Calculated properties

crystal  system  functional  remark  result
a-HfO₂ (6.7 OH/nm²)  Hf(NO3)4 adsorbed on a full inhibitor layer of (dimethylamino)trimethylsilane (bound by SiMe3(NMe2) + H* → SiC3H9* + C2H7N; 2.5 per nm²), A = 1.19 nm² per cell  transition-state theory on optB88-vdW//r2SCAN+rVV10  not checked against measurements; it binds more strongly between the inhibitors; one patch of a glass that a learned potential made; rates may be too high at low temperature; with estimated vibrations  Arrhenius activation energy for molecular desorption (250 °C) 0.74 eV; log10 of the molecular desorption rate constant in s⁻¹ at 150 °C 8.8; log10 of the molecular desorption rate constant in s⁻¹ at 250 °C 10.5; log10 of the molecular desorption rate constant in s⁻¹ at 350 °C 11.6
clean tungsten (110) surface  WF6 adsorbed on a full inhibitor layer of butanethiol (bound by BuSH → C4H9S* + ½ H2; 6.1 per nm²), less one molecule per cell,, A = 1.48 nm² per cell  transition-state theory on r2SCAN+rVV10  not checked against measurements; the inhibitors move aside, over an unknown barrier; the reference layer relaxed to a lower form; with estimated vibrations  Arrhenius activation energy for molecular desorption (400 °C) 1.90 eV; log10 A (s⁻¹), molecular desorption, 400 °C 17.7; log10 of the molecular desorption rate constant in s⁻¹ at 250 °C -0.6; log10 of the molecular desorption rate constant in s⁻¹ at 400 °C 3.5; log10 of the molecular desorption rate constant in s⁻¹ at 550 °C 6.1